## a-SiO$_2$ with 4.1 F/nm², reaction F* + Hf(NEtMe)4 → NEtMe* + HfF(NEtMe)3 (Hf(NEtMe)4 = tetrakis(ethylmethylamido)hafnium), cell footprint 1.45 nm²
ωB97M-V//r2SCAN+rVV10 results
remark: not checked against measurements; one patch of a glass that a learned potential made; the slab has a lower form
energy change of reaction from isolated reactants to adsorbed products: -1.45 eV
energy of the separated products relative to the separated reactants: -0.73 eV
desorption energy E$_{des}$ of the gas-phase product: 0.72 eV

## pristine TiN(100), reaction [C2H5S]* + MoCl5 → Cl* + [C2H5S]MoCl4* at a full inhibitor layer of diethyl disulfide (bound by Et2S2 → 2 C2H5S*; 2.8 per nm²), less one molecule per cell,, cell footprint 1.78 nm²
r2SCAN+rVV10 results
remark: not checked against measurements
energy of the separated products relative to the separated reactants: -0.69 eV

## amorphous HfO2 with 6.7 OH per nm², carrying the product of O-H* + Ru(dmpd)2 → O-Ru(dmpd)* + Hdmpd, reaction Ru(dmpd)* + H2 → RuH(dmpd)* + H* (with that H on an atom that held the fragment), 1.19 nm² cell
r2SCAN+rVV10 results
remark: not checked against measurements; one patch of a glass that a learned potential made; the precursor's own reaction is doubtful; the product is barely a minimum
energy change of reaction from isolated reactants to adsorbed products: 0.51 eV

## bare copper(111), reaction Si(OH)(OtBu)3 → Si(OtBu)3* + OH* (Si(OH)(OtBu)3 = tris(tert-butoxy)(hydroxy)silane), cell footprint 1.48 nm²
rev-vdW-DF2//r2SCAN+rVV10 results
remark: not checked against measurements
reaction energy with the products still adsorbed and the surface annealed, referenced to the separated reactants: 0.18 eV

## bare tungsten(110), reaction MoO2(acac)2 → C10H13MoO6* + H* (by C-H scission; MoO2(acac)2 = bis(acetylacetonato)dioxomolybdenum) at a full inhibitor layer of aniline (bound by aniline → C6H6N* + ½ H2; 2.7 per nm²), cell footprint 1.48 nm²
optB88-vdW//r2SCAN+rVV10 results
remark: not checked against measurements; a product has no bond to the surface, and might desorb
energy change of reaction from isolated reactants to adsorbed products: -1.36 eV

## Ru(0001), with a quarter layer of O in hcp hollows (2×2), reaction [C6H5N]* + Hf(NMe2)4 → NMe2* + [C6H5N]Hf(NMe2)3 (Hf(NMe2)4 = tetrakis(dimethylamido)hafnium) at a full inhibitor layer of aniline (bound by aniline → C6H6N* + ½ H2; 4.0 per nm²), less one molecule per cell,, 1.76 nm² cell
optB88-vdW//r2SCAN+rVV10 results
remark: not checked against measurements
energy change of reaction from isolated reactants to adsorbed products: 0.82 eV